{"compound": "near-interface V_Si decorated with H at the HfSiO4–Si(001) interface", "system": "3.1 Å beneath the top (001) surface of Si in contact with HfSiO4, interface 1", "method": "TASK", "remark": "one site in one model; its depth differs with its charge; the same calculation in HSE06 missed its lab check", "transition level above valence band of Si (+1/0) [eV]": 0.12}
{"compound": "substitutional Au on the Si site near the Si(001) surface covered with SiO2", "system": "3.6 Å from interface 1 on the Si side", "method": "DFT (r2SCAN)", "remark": "one site in one model", "transition level above valence band of Si (0/-1) [eV]": 0.30}